Compound	Case	Method	Remark	Result
cobalt–silver neutral-atom pair in isolation	Co → Ag (at rest), vs. E_lab, classical scattering on the repulsive part of V(r), lowest state found	scalar-relativistic r2SCAN	not checked against measurements	S_n at 155 eV 290 eV Å²; S_n at 464 eV 541 eV Å²; S_n at 1546 eV 992 eV Å²; S_n at 4639 eV 1620 eV Å²
oxygen–indium neutral-atom pair in isolation	O → In (at rest), vs. E_lab, classical scattering on the repulsive part of V(r), lowest state found	scalar-relativistic r2SCAN	not checked against measurements	S_n at 114 eV 72.9 eV Å²; S_n at 342 eV 128 eV Å²; S_n at 1139 eV 214 eV Å²; S_n at 3418 eV 292 eV Å²
zinc–strontium neutral-atom pair in isolation	Sr → Zn (at rest), vs. E_lab, classical scattering on the repulsive part of V(r), lowest state found	scalar-relativistic r2SCAN	not checked against measurements	S_n at 234 eV 467 eV Å²; S_n at 702 eV 854 eV Å²; S_n at 2340 eV 1590 eV Å²; S_n at 7020 eV 2510 eV Å²
yttrium–barium neutral-atom pair in isolation	Ba → Y (at rest), vs. E_lab, classical scattering on the repulsive part of V(r), lowest state found	scalar-relativistic r2SCAN	not checked against measurements	S_n at 254 eV 719 eV Å²; S_n at 763 eV 1320 eV Å²; S_n at 2545 eV 2340 eV Å²; S_n at 7634 eV 3730 eV Å²